Calculated properties

At the HSE03+SOC level, AgSe8W6 (R-3) shows a calculated band-gap energy of 0.00 eV.
At the HSE06+D3 level, HI2Lu (P6_3/mmc) (+1.6% [11-20] uniaxial strain, lateral dimensions fixed) shows a calculated band-gap energy of 3.79 eV.
According to GW (G₀W₀@r2SCAN), AlAs2B3N2 (Pmm2) has a calculated band-gap energy of 0.31 eV.
According to M06-HF, C18H10F3NO6S4 (P-1) (at 2 GPa) has a calculated band-gap energy of 6.69 eV.